First-principles data

DFT (LDA) gives the tetragonal polymorph of Hf0.5Zr0.5O2 (P42/nmc) with germanium replacing 6.25% of the host cations (clamped to the polar phase's (111) plane at +1% biaxial strain, in its own lowest orientation, one quasi-random Hf15Zr15Ge2O64 cell) (remark: the same calculation in r2SCAN+rVV10 missed its lab check; the tetragonal cell is distorted, and is tetragonal only on average) an energy relative to the polar Pca21 film of -2.0 meV per formula unit.